DFT results

| Compound | Space group | Case | Theory | Remark | Result |
|---|---|---|---|---|---|
| orthorhombic TiSi2 | Fddd, no. 70 | isolated [100] nanowire with a diameter of 0.47 nm, made, with a the shortest axis and c the longest, 6 atoms per repeat, as Ti2Si4 | RPBE on rescaled r²SCAN geometries | partly reconstructed from the ideal cut; another spin state competes | density of states at the Fermi level 0.455 states/(eV atom) |
| diamond cubic Si | Fd-3m | B on Si's site next to a vacancy of Si, in its lowest form at each charge | DFT-HSE06 | - | relaxation volume (charge 0) -22.7 Å³; slope of the formation energy with tensile biaxial strain in the (001) plane (charge 0, minimum over orientations) 128 meV/%; slope of the formation energy with tensile biaxial strain in the (001) plane (charge 0, maximum over orientations) 266 meV/%; slope of the formation energy with tensile strain under uniaxial stress along [110] (charge 0, minimum over orientations) 21 meV/%; slope of the formation energy with tensile strain under uniaxial stress along [110] (charge 0, maximum over orientations) 229 meV/% |
| one additional H atom incorporated in an amorphous Ir45Ta55 matrix | - | mean over cells, most stable site half filled in equilibrium with ideal H2 gas | RPBE on rescaled r²SCAN geometries | the same calculation in r2SCAN missed its lab check on diffusion barriers; a learned potential made the glass | log10 of the gas pressure in bar (25 °C) -0.7; log10 of the gas pressure in bar (100 °C) 0.9; log10 of the gas pressure in bar (400 °C) 3.6 |
| an extra H atom in amorphous Ti60Ni40 | - | in one cell, at the highest saddle of the easiest endless path, with nearby atoms Ni 1.59, Ti 1.87, Ti 1.97, Ti 1.97 Å away | DFT-r2SCAN | a learned potential made the glass; no mode is imaginary here, as the unstable one also moves the host | vibrational frequency of H in the fixed host (lowest of three modes) 78 cm⁻¹; vibrational frequency of H in the fixed host (middle of three modes) 1061 cm⁻¹; vibrational frequency of H in the fixed host (highest of three modes) 1691 cm⁻¹ |
| alpha-Al2O3 | - | Mg–vacancy complex (Mg_Al–V_O), charge +1 | DFT-r2SCAN | such values missed their lab check | initial-state O 1s binding-energy shift from the perfect crystal (one atom 2.9 Å from the defect's centre, the 2nd highest in value of 3 sorts there) 0.64 eV; initial-state O 1s binding-energy shift from the perfect crystal (one atom 2.9 Å from the defect's centre, the highest in value of 3 sorts there) 0.76 eV; initial-state O 1s binding-energy shift from the perfect crystal (one atom 3.0 Å from the defect's centre) 0.61 eV; initial-state O 1s binding-energy shift from the perfect crystal (one atom 3.3 Å from the defect's centre) 0.91 eV; initial-state O 1s binding-energy shift from the perfect crystal (one atom 3.4 Å from the defect's centre) 0.90 eV; initial-state O 1s binding-energy shift from the perfect crystal (one atom 4.5 Å from the defect's centre) 0.68 eV |
| clean (110) surface of tungsten | - | WCl5 adsorbed on a full inhibitor layer of bis(dimethylamino)dimethylsilane (bound by SiMe2(NMe2)2 → SiC4H12N* + C2H6N*; 1.3 per nm²), 1.48 nm² cell | optB88-vdW//r²SCAN+rVV10 | not checked against measurements; it binds more strongly between the inhibitors; the adsorbed precursor is ionized, so this holds only at about one per cell | molecular adsorption energy (negative if bound) -1.39 eV |
| amorphous In-Ga oxide (In:Ga = 3:1) | - | In atom (bonded to 6 O; 2.95 Å from the defect) at an O vacancy holding two H (charge +2; as one H on metal and a hydroxyl; the missing O was bonded to 1 In and 2 Ga; nearest metals Ga at 1.7 Å, Ga at 2.2 Å, In at 2.4 Å, In at 3.2 Å and Ga at 3.4 Å) | LAK on r²SCAN geometries | such values missed their lab check, which had only other elements; a learned potential made the glass; includes a lasting rearrangement of the glass | quadrupole coupling C_Q of ¹¹⁵In -275 MHz |
| Zn-doped InAs (F-43m, 6.25% of In sites substituted, 1.1×10²¹ cm⁻³) | - | periodic array of neutral dopants, at the undoped r2SCAN+rVV10 lattice, no spin-orbit coupling | HSE06 on r²SCAN geometries | this method missed its lab check | rise of the absorption edge (undoped host with as many holes in rigid bands) 0.592 eV; optical effective mass (undoped host with as many holes in rigid bands) 0.477 m_e; unscreened plasma energy (undoped host with as many holes in rigid bands) 1.79 eV |
| clean (0001) surface of ruthenium | - | reaction HfCp(NMe2)3 → Hf(C5H5)(NMe2)2* + NMe2* (HfCp(NMe2)3 = (cyclopentadienyl)tris(dimethylamido)hafnium) at a full inhibitor layer of trimethylamine (bound by NMe3 → C3H8N* + ½ H2; 3.2 per nm²), less one molecule per cell,, 1.57 nm² cell | r²SCAN+rVV10 | not checked against measurements; an unconfirmed saddle; the inhibitors move aside, over an unknown barrier | transition-state energy (relative to the separated reactants) 0.70 eV; activation barrier (from the adsorbed state) 1.78 eV; shift of the transition-state energy by the inhibitor (inhibited less uninhibited surface, each at its best site) 3.19 eV |
| β-Ga2O3 | C2/m | interstitial N, net spin 1 μB at charge +2 and 2 μB at charge +1, in a metastable form at charge +2 | HISS | the host also self-traps holes; such values missed their lab check | vertical photoionization energy (hole release from charge +2) 3.79 eV |
| a (111) superlattice of perovskite SrTiO3 and LaAlO3 | - | 1 and 1 cation planes in turn, stress-free, space group I-4 | r²SCAN+rVV10 | not checked against measurements; its symmetry isn't settled | share of O in the valence band edge 0.97; share of Ti in the conduction band edge 0.84; share of O in the conduction band edge 0.08; share of La in the conduction band edge 0.07 |
| uncovered Ir(111) surface | - | reaction Me* → CH2* + H* (ligand's decomposition on a metal; following CH4 → Me* + H), 1.02 nm² cell | transition-state theory on RPBE//r²SCAN+rVV10 | - | log10 of the rate constant of crossing the barrier in s⁻¹ (100 °C) 6.7; log10 of the rate constant of crossing the barrier in s⁻¹ (200 °C) 7.8; log10 of the rate constant of crossing the barrier in s⁻¹ (300 °C) 8.5; log10 of the rate constant of crossing the barrier in s⁻¹ (400 °C) 9.1 |
| gas-phase dissociation Mo(NtBu)2Cl2⁻ → Mo(NtBu)Cl2 + NtBu⁻ | - | - | ωB97M-V//ωB97X-D3(BJ) | not checked against measurements; the double hybrid and the other functionals disagree | dissociation energy at 0 K 5.71 eV |
| tBuOH adsorbed on bare TiN(100) | - | coverage 0.86 per nm², intact | r²SCAN+rVV10 | this method missed its lab check | adsorption energy (negative if bound) -0.97 eV |
| wurtzite AlN with Mg on 16.7% of the cation sites and Ta on 8.33% of the cation sites | - | (0001) film at -2% biaxial strain, one quasi-random Al36Mg8Ta4N48 cell, uniform polarization reversal through the layered hexagonal structure | DFT-r2SCAN | not checked against measurements | switching barrier 480.4 meV per formula unit; energy of the reversed state relative to the start, with the dopants left in place 6.5 meV per formula unit; spontaneous polarization (half the charge switched along c) 137.2 μC/cm² |
| monoclinic HfO2 | - | Te replacing O (Te_O), in its lowest form at each charge | DFT-HSE06 | the supercell may bias an open shell's anisotropy; not checked against measurements | change in formation energy at a hydrostatic volume change of -1.5% (charge -1, Fermi level at the valence band top) 300 meV; change in formation energy at a hydrostatic volume change of +1.5% (charge -1, Fermi level at the valence band top) -309 meV; change in formation energy at -2% biaxial strain in the (001) plane (charge -1, Fermi level at the valence band top) 1051 meV; change in formation energy at +2% biaxial strain in the (001) plane (charge -1, Fermi level at the valence band top) -974 meV; change in formation energy at -1% strain under uniaxial stress along [100] (charge -1, Fermi level at the valence band top) 125 meV; change in formation energy at +1% strain under uniaxial stress along [100] (charge -1, Fermi level at the valence band top) -141 meV |